Relaxed structures from a DFT study of an As dangling bond (backed by one Al, one Ga and one In) near the interface of Al2O3 on As-terminated In0.5Ga0.5As(001)

They can include metastable forms and reference structures, such as a clean host or a free molecule. Learned potentials proposed many of the starting structures, and made any amorphous part.

A reaction's end (Al58As56Ga24H5In24O81S, net moment 1 μB), relaxed in r2SCAN:
249
Lattice="11.849 0 0 0 11.7451 0 -0.5169 -0.4714 31.2563" pbc="T T T"
As 3.474 3.638 0.154
As 8.344 7.723 0.165
As 7.899 2.036 0.256
As 1.89 1.649 0.369
As 10.548 4.71 0.352
As 0.65 6.327 0.472
As 9.774 9.691 0.627
As 3.681 9.629 0.695
In 6.166 9.042 0.949
In 5.629 2.931 1.636
In 11.637 2.755 1.714
Ga 8.499 11.687 1.682
Ga 2.498 5.247 1.815
In 11.807 8.498 1.844
Ga 2.936 11.663 1.819
Ga 9.007 5.866 1.871
H 4.681 7.676 2.378
As 10.031 1.252 3.141
As 7.341 4.372 3.07
As 7.277 10.043 3.167
As 1.426 10.169 3.221
As 4.297 1.324 3.289
As 3.818 6.852 3.302
As 1.283 3.982 3.479
As 10.174 7.246 3.483
Ga 8.665 2.792 4.577
In 5.723 5.653 4.708
Ga 2.697 8.621 4.707
In 5.762 11.485 4.736
In 11.605 11.552 4.694
Ga 2.833 2.656 4.81
Ga 8.666 8.677 4.755
In 11.656 5.627 4.88
As 7.351 1.297 6.12
As 1.41 1.202 6.205
As 4.162 4.185 6.222
As 9.971 4.167 6.208
As 1.402 7.168 6.239
As 7.282 7.176 6.17
As 4.116 10.047 6.175
As 10.034 10.119 6.214
In 11.658 2.723 7.631
Ga 8.633 5.692 7.647
Ga 8.694 11.611 7.641
In 5.759 2.706 7.673
Ga 2.785 5.681 7.654
In 5.718 8.627 7.687
In 11.622 8.625 7.694
Ga 2.766 11.503 7.677
As 4.137 1.246 9.132
As 10.064 1.282 9.117
As 1.393 4.226 9.091
As 7.303 4.231 9.141
As 4.126 7.131 9.124
As 10.003 7.149 9.129
As 7.33 10.136 9.106
As 1.401 10.07 9.156
Ga 2.771 2.763 10.552
Ga 8.713 2.772 10.556
In 5.688 5.68 10.626
In 11.61 5.66 10.573
Ga 2.76 8.57 10.593
Ga 8.674 8.67 10.594
In 5.756 11.565 10.636
In 11.656 11.57 10.599
As 1.383 1.351 12.022
As 1.349 7.121 12.038
As 7.287 7.19 12.04
As 4.173 10.011 12.024
As 7.36 1.365 12.051
As 4.104 4.193 12.093
As 10.064 4.167 12.077
As 10.064 10.125 12.075
Ga 2.788 -0.19 13.329
Ga 8.65 5.68 13.425
Ga 8.759 -0.05 13.508
Ga 2.66 5.63 13.515
In -0.195 8.622 13.533
In -0.172 2.757 13.63
In 5.79 2.807 13.582
In 5.741 8.605 13.634
As 4.133 1.216 14.809
As 1.415 10.223 14.838
As 9.959 7.113 14.889
As 7.408 10.246 14.909
As 3.99 7.081 14.961
As 7.31 4.394 15.072
As 10.121 1.311 15.17
As 1.38 4.215 15.17
Ga 2.84 8.836 16.292
Ga 8.777 8.756 16.33
In 5.623 -0.225 16.386
Ga 2.777 2.488 16.429
Ga 8.695 2.911 16.476
In 11.521 5.766 16.494
In 5.516 5.696 16.598
In -0.096 11.488 16.643
As 0.746 7.952 17.52
As 6.572 7.96 17.511
H 8.419 0.309 17.743
As 2.121 0.553 17.803
As 7.315 1.35 17.773
As 4.561 3.484 17.77
As 10.632 9.438 17.946
As 4.656 9.585 17.877
As 9.971 4.508 18.243
H 1.066 7.655 18.971
Al 3.005 3.984 19.426
O 9.621 -0.224 19.73
O 1.403 4.696 19.724
Al -0.166 3.77 19.842
O 6.882 5.919 19.816
Al 6.924 7.872 19.899
O 0.008 1.985 19.953
Al 8.636 5.734 19.965
Al 1.587 1.087 20.084
Al 7.477 1.768 20.193
O 6.951 9.648 20.164
O 4.543 0.402 20.289
O 8.775 7.511 20.39
Al 10.417 1.069 20.487
O 9.148 2.351 20.513
O 3.821 5.204 20.534
Al 8.344 10.696 20.509
O 2.746 2.537 20.642
Al 5.637 10.859 20.6
Al 4.515 2.02 20.72
O 6.122 2.839 20.687
Al 5.478 5.78 20.864
O 7.14 0.193 20.953
Al 2.127 5.886 21.008
O 5.459 7.549 21.069
O 1.167 -0.076 21.296
O 2.635 7.562 21.38
O 11.147 3.897 21.566
O 8.749 4.989 21.596
O 0.38 6.437 21.557
Al 9.86 8.279 21.639
O -0.297 8.945 21.829
O 9.138 9.901 21.874
Al 9.344 3.352 21.999
Al 4.146 8.357 21.982
O 4.735 10.074 21.982
O 10.527 0.749 22.265
Al 6.191 3.369 22.443
O 6.246 5.168 22.391
Al 1.081 7.893 22.362
Al 0.666 10.443 22.373
O 4.428 2.703 22.466
O 1.982 4.809 22.466
O 7.804 2.584 22.628
Al 0.18 5.036 22.588
Al 2.725 3.248 22.708
Al 7.937 5.937 22.91
O 9.32 7.193 22.97
O 1.945 9.429 23.02
Al 9.758 10.882 23.214
Al 11.43 1.87 23.317
O 1.252 2.468 23.276
Al 4.798 11.017 23.542
O 5.9 0.781 23.733
O 10.106 3.013 23.654
O 4.116 7.747 23.687
O 11.436 10.758 23.837
O 8.494 0.073 23.996
Al 7.477 1.524 24.009
O 3.542 0.547 24.076
O 1.224 7.324 24.054
O 7.118 7.12 24.175
O 6.134 3.177 24.292
O 11.423 5.201 24.268
O 6.146 10.046 24.322
Al 4.641 1.98 24.41
O 8.32 4.889 24.381
Al 2.595 8.577 24.532
O 9.075 9.487 24.508
O 3.247 3.35 24.58
Al 8.831 7.763 24.594
Al 5.426 7.218 24.74
O 3.767 10 24.818
Al 9.964 4.305 24.877
Al 7.723 10.493 24.922
O -0.009 1.436 24.995
Al 6.697 4.633 25.113
Al 1.54 2.45 25.166
O 5.154 5.516 25.24
Al 0.819 6.071 25.269
Al -0.113 -0.243 25.41
Al 3.032 -0.259 25.642
O 7.895 1.684 25.815
Al 3.63 4.668 25.787
O 2.489 5.941 25.834
O 9.583 7.022 25.94
Al 5.337 9.887 25.941
O 1.361 10.824 26.038
O 2.49 1.361 26.21
O 4.95 2.018 26.24
O 0.984 3.773 26.166
O 5.387 8.139 26.26
O 2.233 8.487 26.291
O 9.876 3.472 26.431
O 10.347 0.077 26.501
Al 9.524 1.69 26.606
O 7.121 10.314 26.558
Al 6.558 2.339 26.786
O 6.821 4.1 26.761
O 4.436 11.145 26.831
O 0.325 6.731 26.851
Al 10.632 7.584 27.199
O 11.186 9.289 27.271
O 3.475 3.904 27.436
Al 2.179 6.998 27.386
Al 1.171 9.568 27.362
Al 3.507 2.087 27.486
Al 1.167 3.726 27.91
O 3.873 6.535 27.976
Al 5.237 7.628 27.979
Al 10.615 10.846 28.006
Al 7.691 10.052 28.222
Al 9.727 3.733 28.292
O 8.418 8.501 28.317
O 9.366 1.967 28.371
Al 6.76 4.844 28.364
O 6.616 6.59 28.387
O 6.866 2.048 28.462
O 1.818 2.137 28.486
O -0.45 4.142 28.635
O 0.394 11.162 28.564
Al 4.752 11.246 28.591
O 8.49 4.941 28.721
O 1.722 5.372 28.662
O 1.812 8.437 28.662
O 4.717 9.15 28.748
O 9.035 11.148 28.721
O 4.425 1.339 28.85
O 10.385 6.791 28.789
Al 3.674 5.029 28.972
Al 8.474 6.878 28.998
O 6.531 11.18 28.988
O 2.959 11.024 29.087
Al 7.976 0.837 29.224
O 5.388 4.11 29.207
Al 1.609 0.511 29.271
Al -0.035 5.769 29.292
Al 3.096 9.285 29.565
Al 5.59 2.375 29.73
H 9.695 9.459 30.459
S 4.196 6.004 30.998
H 3.051 6.673 31.246

A reaction's end (Al58As56Ga24H5In24O81S, net moment 1 μB), relaxed in r2SCAN:
249
Lattice="11.849 0 0 0 11.7451 0 -0.5169 -0.4714 31.2563" pbc="T T T"
As 3.52 3.616 0.163
H 3.734 7.347 0.162
As 7.944 1.975 0.274
As 8.164 7.721 0.267
As 1.9 1.661 0.359
As 10.629 4.774 0.384
As 0.727 6.384 0.499
H 4.924 5.728 0.562
As 3.652 9.619 0.645
As 9.683 9.642 0.648
In 5.716 2.882 1.646
In 11.693 2.806 1.736
In 5.896 8.731 1.663
Ga 8.563 11.69 1.693
Ga 2.916 11.63 1.793
Ga 2.619 5.348 1.887
Ga 9.023 5.917 1.855
In 11.792 8.54 1.852
As 7.405 4.373 3.075
As 4.179 7.064 3.082
As 10.105 1.265 3.153
As 1.454 10.167 3.231
As 4.314 1.302 3.259
As 7.373 10.156 3.286
As 1.371 4.04 3.48
As 10.202 7.258 3.502
Ga 8.734 2.814 4.576
Ga 2.859 8.602 4.603
In 5.763 5.699 4.668
In 11.67 11.568 4.72
Ga 2.902 2.678 4.798
Ga 8.736 8.7 4.808
In 5.795 11.568 4.81
In 11.721 5.667 4.887
As 1.472 1.236 6.206
As 7.421 1.355 6.153
As 4.23 4.214 6.201
As 10.039 4.195 6.209
As 1.517 7.205 6.184
As 7.331 7.185 6.177
As 4.16 10.063 6.173
As 10.103 10.146 6.248
In 11.715 2.75 7.636
Ga 2.845 5.702 7.63
Ga 8.698 5.721 7.647
Ga 8.746 -0.11 7.66
In 5.816 2.759 7.685
In -0.124 8.638 7.672
In 5.771 8.649 7.682
Ga 2.822 11.526 7.675
As 4.193 1.277 9.127
As 10.117 1.312 9.126
As 1.451 4.256 9.084
As 4.175 7.151 9.118
As 10.079 7.179 9.114
As 7.378 10.156 9.111
As 7.364 4.271 9.153
As 1.459 10.097 9.162
Ga 2.819 2.787 10.548
In -0.147 -0.157 10.601
In 5.8 -0.158 10.634
Ga 8.761 2.798 10.562
In 5.734 5.709 10.63
In 11.661 5.679 10.569
Ga 2.813 8.589 10.591
Ga 8.733 8.69 10.585
As 1.427 1.374 12.02
As 1.394 7.142 12.037
As 7.339 7.215 12.037
As 4.219 10.032 12.026
As 7.402 1.386 12.052
As 4.147 4.217 12.094
As 10.11 4.193 12.082
As 10.108 10.146 12.078
Ga 2.825 -0.173 13.327
Ga 8.688 5.701 13.428
Ga 8.796 -0.032 13.509
Ga 2.697 5.65 13.515
In -0.157 8.635 13.534
In -0.134 2.773 13.63
In 5.824 2.823 13.581
In 5.785 8.622 13.631
As 4.161 1.235 14.81
As 1.451 10.24 14.839
As 9.994 7.132 14.896
As 7.446 10.261 14.912
As 4.028 7.099 14.961
As 7.339 4.413 15.072
As 10.152 1.331 15.171
As 1.411 4.234 15.173
Ga 2.868 8.848 16.293
Ga 8.812 8.774 16.338
In 5.651 -0.213 16.377
Ga 2.798 2.502 16.428
Ga 8.719 2.929 16.474
In 11.546 5.776 16.504
In -0.071 -0.246 16.638
In 5.541 5.706 16.602
As 0.777 7.963 17.524
As 6.599 7.971 17.512
H 8.435 0.328 17.743
As 2.137 0.57 17.807
As 7.33 1.367 17.761
As 4.568 3.496 17.784
As 4.686 9.602 17.878
As 10.666 9.453 17.957
As 9.972 4.521 18.244
H 1.107 7.675 18.975
Al 2.988 3.979 19.425
O 9.598 -0.239 19.735
O 1.384 4.685 19.725
Al -0.185 3.759 19.846
O 6.868 5.909 19.818
Al 6.909 7.862 19.903
O -0.014 1.973 19.952
Al 8.622 5.727 19.97
Al 1.567 1.078 20.085
Al 7.458 1.762 20.18
O 6.932 9.633 20.18
O 4.51 0.396 20.292
O 8.758 7.502 20.4
Al 10.394 1.058 20.487
O 9.127 2.343 20.513
O 3.799 5.194 20.542
Al 8.317 10.688 20.516
Al 5.605 10.845 20.578
Al 4.499 2.016 20.715
O 2.722 2.535 20.656
O 6.107 2.833 20.686
O 7.109 0.187 20.933
Al 5.459 5.767 20.862
Al 2.102 5.875 21.01
O 5.434 7.535 21.062
O 1.136 -0.088 21.291
O 2.605 7.553 21.375
O 11.127 3.881 21.571
O 8.73 4.979 21.602
O 0.353 6.424 21.558
Al 9.833 8.272 21.65
O -0.326 8.934 21.831
O 9.11 9.895 21.883
Al 9.319 3.34 22.002
Al 4.12 8.344 21.97
O 4.707 10.06 21.971
O 10.495 0.741 22.267
Al 6.173 3.358 22.442
O 6.227 5.159 22.392
Al 1.052 7.882 22.36
Al 0.634 10.434 22.371
O 4.412 2.692 22.463
O 1.955 4.796 22.468
O 7.784 2.571 22.636
Al 0.154 5.026 22.594
Al 2.697 3.226 22.677
Al 7.916 5.928 22.916
O 9.302 7.182 22.981
O 1.911 9.417 23.02
Al 9.727 10.878 23.221
Al 11.401 1.863 23.312
O 1.225 2.451 23.264
Al 4.773 11.003 23.531
O 5.873 0.766 23.723
O 10.08 3.006 23.658
O 4.086 7.733 23.674
O 11.407 10.752 23.837
O 8.466 0.067 24.014
Al 7.443 1.515 24.02
O 3.514 0.53 24.062
O 1.198 7.308 24.053
O 7.096 7.117 24.171
O 6.11 3.161 24.292
O 11.393 5.195 24.274
O 6.118 10.035 24.321
Al 4.615 1.963 24.396
O 8.291 4.881 24.392
Al 2.565 8.565 24.524
O 9.05 9.478 24.514
O 3.215 3.335 24.563
Al 8.81 7.754 24.603
Al 5.401 7.204 24.718
O 3.736 9.984 24.809
Al 9.936 4.294 24.882
Al 7.694 10.477 24.93
O -0.039 1.432 24.99
Al 1.512 2.442 25.148
Al 6.668 4.614 25.118
O 5.126 5.504 25.222
Al 0.788 6.064 25.277
Al -0.144 -0.244 25.409
Al 3.001 -0.273 25.627
Al 3.598 4.659 25.747
O 7.848 1.666 25.838
O 2.463 5.936 25.847
Al 5.303 9.867 25.935
O 9.554 7.019 25.958
O 1.326 10.817 26.037
O 2.456 1.348 26.191
O 4.925 1.989 26.228
O 0.95 3.763 26.154
O 5.338 8.113 26.242
O 2.193 8.482 26.283
O 9.831 3.461 26.436
O 10.319 0.071 26.505
Al 9.482 1.677 26.611
O 7.09 10.266 26.562
Al 6.515 2.326 26.816
O 6.774 4.09 26.772
O 4.409 11.14 26.811
O 0.296 6.717 26.868
Al 10.594 7.561 27.234
O 11.147 9.271 27.296
O 3.481 3.886 27.383
Al 2.141 7.009 27.384
Al 1.132 9.566 27.363
Al 3.477 2.074 27.457
Al 1.079 3.696 27.898
O 3.818 6.537 28.033
Al 5.204 7.62 27.958
Al 10.579 10.839 28.013
Al 7.651 10.035 28.236
Al 9.662 3.723 28.298
O 9.309 1.956 28.371
Al 6.708 4.829 28.377
O 6.562 6.574 28.397
O 8.36 8.48 28.378
O 1.784 2.137 28.465
O 6.812 2.089 28.511
O 11.336 4.125 28.635
O 0.36 11.163 28.564
Al 4.725 11.254 28.568
O 1.687 5.3 28.671
O 1.79 8.439 28.656
O 4.695 9.152 28.711
O 8.997 11.136 28.718
O 4.386 1.341 28.832
O 8.43 4.921 28.765
O 10.338 6.764 28.823
Al 3.582 4.95 28.904
O 6.499 11.204 28.958
Al 8.411 6.864 29.078
O 2.93 11.031 29.054
Al 7.922 0.828 29.224
O 5.314 4.133 29.234
Al 1.582 0.513 29.259
Al -0.088 5.733 29.341
Al 3.082 9.304 29.54
Al 5.505 2.384 29.772
H 9.551 9.404 30.465
S 4.271 6.181 30.84

A reaction's end (Al58As56Ga24H5In24O81S, net moment 1 μB), relaxed in r2SCAN:
249
Lattice="11.849 0 0 0 11.7451 0 -0.5169 -0.4714 31.2563" pbc="T T T"
As 3.659 4.128 0.217
As 1.077 0.809 0.261
As 7.923 1.424 0.337
As 8.164 7.693 0.281
As 10.675 4.774 0.404
As 0.725 6.391 0.516
As 3.554 9.464 0.633
As 9.739 9.559 0.692
H 8.762 2.585 0.818
In 5.779 2.938 1.485
In 11.816 2.715 1.624
In 5.819 8.694 1.615
Ga 2.766 11.53 1.665
Ga 9.058 5.894 1.88
In -0.006 8.512 1.904
Ga 2.568 5.487 2.048
Ga 8.782 11.479 1.973
As 4.234 1.323 3.032
As 7.439 4.318 3.054
As 10.196 1.301 3.242
As 4.182 7.086 3.168
As 1.483 10.104 3.31
As 7.303 10.058 3.326
As 1.331 4 3.475
As 10.198 7.248 3.526
Ga 8.722 2.759 4.612
Ga 2.919 2.649 4.724
In 5.768 5.635 4.656
Ga 2.849 8.573 4.689
In 5.699 11.623 4.678
Ga 8.701 8.65 4.841
In 11.703 11.531 4.769
In 11.694 5.624 4.893
As 7.36 1.308 6.124
As 1.51 1.229 6.201
As 4.222 4.163 6.184
As 10.018 4.161 6.225
As 1.492 7.15 6.211
As 7.317 7.122 6.19
As 4.173 10.085 6.163
As 10.086 10.112 6.251
In 11.72 2.718 7.624
Ga 2.84 5.656 7.626
Ga 8.716 11.604 7.637
In 5.799 2.725 7.682
Ga 8.685 5.682 7.666
In 5.764 8.634 7.659
In 11.706 8.606 7.678
Ga 2.826 11.512 7.679
As 4.188 1.252 9.14
As 10.098 1.285 9.099
As 1.445 4.224 9.087
As 4.166 7.133 9.096
As 10.066 7.149 9.122
As 1.449 10.077 9.149
As 7.365 10.129 9.105
As 7.345 4.236 9.155
Ga 2.808 2.759 10.551
Ga 8.756 2.772 10.552
In 5.721 5.696 10.617
In 11.658 5.654 10.57
Ga 2.804 8.568 10.577
Ga 8.721 8.666 10.582
In -0.163 11.569 10.581
In 5.796 11.56 10.638
As 1.409 1.35 12.013
As 7.397 1.366 12.046
As 1.388 7.125 12.029
As 7.325 7.196 12.031
As 4.206 10.009 12.021
As 4.138 4.201 12.083
As 10.101 4.169 12.074
As 10.098 10.128 12.066
Ga 2.813 -0.191 13.318
Ga 8.681 5.683 13.417
Ga 8.789 -0.05 13.503
Ga 2.69 5.633 13.508
In -0.164 8.622 13.522
In -0.142 2.756 13.626
In 5.818 2.809 13.57
In 5.774 8.605 13.628
As 4.152 1.223 14.797
As 1.438 10.227 14.83
As 9.985 7.12 14.881
As 7.435 10.25 14.905
As 4.018 7.082 14.955
As 7.331 4.401 15.062
As 10.144 1.317 15.167
As 1.402 4.221 15.165
Ga 2.859 8.837 16.28
Ga 8.802 8.761 16.326
In 5.64 -0.222 16.37
Ga 2.792 2.49 16.42
Ga 8.71 2.919 16.468
In 11.538 5.771 16.491
In 5.537 5.697 16.597
In -0.078 11.49 16.635
As 0.766 7.957 17.515
As 6.59 7.966 17.504
H 8.423 0.321 17.738
As 2.132 0.561 17.798
As 7.319 1.361 17.757
As 4.562 3.491 17.775
As 10.653 9.444 17.944
As 4.671 9.592 17.863
As 9.965 4.53 18.237
H 1.092 7.664 18.966
Al 2.992 3.994 19.418
O 9.61 -0.212 19.721
O 1.391 4.705 19.717
Al -0.182 3.786 19.838
O 6.871 5.928 19.815
O -0.012 2.001 19.932
Al 6.912 7.883 19.895
Al 8.624 5.747 19.966
Al 1.565 1.102 20.069
Al 7.461 1.78 20.175
O 6.938 9.66 20.157
O 4.529 0.416 20.282
O 8.759 7.524 20.394
Al 10.397 1.089 20.475
O 9.125 2.371 20.504
O 3.807 5.213 20.528
Al 8.329 10.71 20.497
O 2.726 2.547 20.637
Al 5.624 10.872 20.589
Al 4.502 2.036 20.707
O 6.113 2.85 20.681
O 7.126 0.207 20.939
Al 5.464 5.79 20.86
Al 2.114 5.893 21.002
O 5.443 7.56 21.06
O 1.124 -0.059 21.276
O 2.62 7.572 21.363
O 0.367 6.442 21.548
O 11.135 3.899 21.567
O 8.737 5.002 21.598
Al 9.835 8.296 21.644
O -0.319 8.953 21.808
O 9.114 9.922 21.871
Al 9.321 3.361 22
Al 4.129 8.372 21.968
O 4.725 10.088 21.974
O 10.487 0.784 22.256
Al 1.064 7.909 22.335
Al 6.175 3.376 22.436
O 6.229 5.178 22.389
Al 0.633 10.457 22.351
O 4.414 2.719 22.454
O 1.969 4.817 22.463
O 7.788 2.595 22.64
Al 0.167 5.045 22.586
Al 2.707 3.248 22.692
Al 7.918 5.951 22.91
O 9.3 7.21 22.976
O 1.927 9.451 22.986
Al 9.72 10.916 23.204
Al 11.404 1.897 23.301
O 1.23 2.478 23.267
Al 4.786 11.037 23.533
O 5.879 0.799 23.735
O 10.085 3.04 23.657
O 4.091 7.761 23.672
O 11.397 10.776 23.804
O 8.474 0.105 24.022
Al 7.444 1.551 24.035
O 1.202 7.355 24.032
O 3.524 0.571 24.069
O 7.091 7.134 24.17
O 6.112 3.186 24.289
O 11.408 5.226 24.267
O 6.133 10.074 24.324
Al 4.626 1.994 24.42
O 8.297 4.905 24.382
Al 2.569 8.614 24.506
O 9.048 9.504 24.505
O 3.221 3.353 24.568
Al 8.804 7.781 24.6
Al 5.398 7.226 24.725
O 3.755 10.019 24.797
Al 9.946 4.33 24.878
Al 7.706 10.511 24.937
O -0.043 1.452 24.976
Al 6.674 4.637 25.108
Al 1.506 2.453 25.16
O 5.127 5.523 25.24
Al 0.79 6.126 25.253
Al -0.145 -0.228 25.377
Al 3.005 -0.245 25.618
Al 3.585 4.68 25.749
O 2.453 5.959 25.833
O 7.841 1.682 25.867
Al 5.31 9.903 25.932
O 1.341 10.814 25.931
O 9.54 7.036 25.956
O 2.452 1.364 26.212
O 0.941 3.753 26.177
O 5.352 8.151 26.24
O 4.933 2.042 26.26
O 2.205 8.512 26.258
O 9.838 3.49 26.431
O 10.315 0.093 26.474
Al 9.497 1.704 26.598
O 7.098 10.292 26.568
O 6.827 4.11 26.756
O 0.295 6.755 26.843
O 4.407 11.166 26.819
Al 6.526 2.355 26.868
Al 10.597 7.583 27.22
O 11.14 9.288 27.247
Al 1.133 9.617 27.324
O 3.412 3.915 27.389
Al 2.136 7.057 27.37
Al 3.455 2.095 27.486
Al 1.121 3.718 27.917
O 3.83 6.602 28.001
Al 5.215 7.676 27.961
Al 10.609 10.854 27.971
Al 7.668 10.061 28.234
Al 9.689 3.76 28.286
Al 6.737 4.897 28.326
O 9.329 1.985 28.368
O 6.574 6.631 28.406
O 8.38 8.513 28.404
O 0.44 11.163 28.384
O 1.801 2.151 28.534
O 6.846 2.136 28.588
O 11.361 4.155 28.641
O 1.789 8.486 28.619
Al 4.727 11.277 28.583
O 1.692 5.368 28.667
O 4.711 9.2 28.724
O 9.029 11.154 28.687
O 4.408 1.383 28.839
O 8.451 4.96 28.755
O 10.363 6.797 28.823
Al 3.605 5.049 28.863
O 6.523 11.246 28.959
O 5.308 4.192 29.084
Al 8.443 6.897 29.097
O 2.962 11.068 29.126
Al 7.982 0.844 29.196
Al 1.551 0.503 29.312
Al -0.067 5.763 29.344
Al 3.077 9.313 29.551
Al 5.463 2.506 29.738
H 9.493 9.495 30.525
H 5.314 5.546 31.033
S 3.991 5.828 31.056
